According to r²SCAN, an In<sub>8</sub>SbAs<sub>7</sub>(311) slab (space group #216) has a surface energy of 0.67 J/m2. At the r²SCAN+rVV10 level, the (111) surface of Ag3Pb2Cl7 (space group Cmc21) shows a surface energy of 0.34 J/m2. At the r²SCAN level, a chalcopyrite CuGaSe<sub>2</sub>(101) slab (space group #122) shows a surface energy of 0.47 J/m2. At the r²SCAN+rVV10 level, the (010) surface of Tl6Te3S (space group C2/m) shows a surface energy of 0.31 J/m2. According to r²SCAN+rVV10, an orthorhombic NiGe(101) slab (spin polarization neglected) has a surface energy of 1.76 J/m2. At the r²SCAN level, a BaGa<sub>2</sub>O<sub>3</sub>S(130) slab (space group #44) shows a surface energy of 1.06 J/m2. According to r²SCAN, the (121) surface of Ga4SnSb2Se (space group I-4) has a surface energy of 0.56 J/m2. At the r²SCAN+rVV10 level, the (201) surface of Tl4As2S5 (space group Cm) (remark: perhaps lowered by a distortion) shows a surface energy of 0.30 J/m2. According to r²SCAN+rVV10, the (001) surface of Ag2HgSnTeS3 (space group Cm) (remark: may be polar) has a surface energy of 0.83 J/m2. At the r²SCAN level, a LuCuS<sub>2</sub>(0001) slab (space group #194) shows a surface energy of 0.19 J/m2. According to r²SCAN, a Fe<sub>5</sub>Al<sub>2</sub>B(001) slab (space group #140) has a surface energy of 1.71 J/m2. At the r²SCAN level, a TaNi<sub>5</sub>Cu<sub>2</sub>(116) slab (space group #139) (spin polarization neglected) shows a surface energy of 2.30 J/m2. At the r²SCAN level, a Zr<sub>2</sub>NbC(100) slab (space group #12) shows a surface energy of 1.37 J/m2. At the r²SCAN level, a Nb<sub>3</sub>In(111) slab (space group #223) shows a surface energy of 2.00 J/m2. According to r²SCAN, a Sc<sub>8</sub>CN<sub>3</sub>(01-12) slab (space group #166) has a surface energy of 1.30 J/m2. At the r²SCAN level, a Fe<sub>5</sub>Ir(201) slab (space group #65) shows a surface energy of 2.64 J/m2. At the r²SCAN level, a Li<sub>2</sub>In<sub>5</sub>(310) slab (space group #127) shows a surface energy of 0.49 J/m2. At the r²SCAN+rVV10 level, an In<sub>2</sub>BiTe(10-14) slab (space group #166) shows a surface energy of 0.39 J/m2. According to r²SCAN+rVV10, the (116) surface of LiZn3Se4 (space group I-42m) has a surface energy of 0.39 J/m2. At the r²SCAN level, an alpha-Sr<sub>2</sub>V<sub>2</sub>O<sub>7</sub>(010) slab shows a surface energy of 0.44 J/m2. According to r²SCAN, the (101) surface of Cs2OsO5 (space group Fmm2) has a surface energy of 0.14 J/m2. At the r²SCAN level, the (001) surface of Sb2O(SO4)2 (space group P41212) shows a surface energy of 0.15 J/m2. According to r²SCAN, an Os<sub>3</sub>Si<sub>7</sub>(110) slab (space group #229) has a surface energy of 1.61 J/m2. At the r²SCAN level, the (120) surface of CaMnO3 (space group Pnma) shows a surface energy of 1.52 J/m2. According to r²SCAN, the (111) surface of Bi24Nb2O41 (space group P222) (remark: perhaps lowered by a distortion) has a surface energy of 0.51 J/m2. At the r²SCAN level, a TbCuAsH(102) slab (space group #129) shows a surface energy of 0.99 J/m2. According to r²SCAN, a pyrochlore Sm<sub>2</sub>Ti<sub>2</sub>O<sub>7</sub>(111) slab (remark: may be polar) has a surface energy of 1.37 J/m2. According to r²SCAN, a rhombohedral LaOF(0001) slab has a surface energy of 0.42 J/m2. According to r²SCAN, a Tb<sub>7</sub>MnI<sub>12</sub>(11-20) slab (space group #148) has a surface energy of 0.14 J/m2. At the r²SCAN level, the (001) surface of Hg4Te3S (space group P-4m2) shows a surface energy of 0.13 J/m2. At the r²SCAN level, a Fe<sub>2</sub>Co<sub>2</sub>Ge(11-20) slab (space group #166) shows a surface energy of 2.00 J/m2. At the r²SCAN level, a Li<sub>2</sub>ZnGeO<sub>4</sub>(032) slab (space group #7) (remark: may be polar) shows a surface energy of 0.97 J/m2.